{"formula": "Mg(BF4)2", "sg": "P1", "xc": "r2SCAN+rVV10", "volume per atom [Å³/atom]": 10.4}
{"formula": "Na2Ba2Po2O", "sg": "I4/mmm", "xc": "r2SCAN+rVV10", "volume per atom [Å³/atom]": 31.1}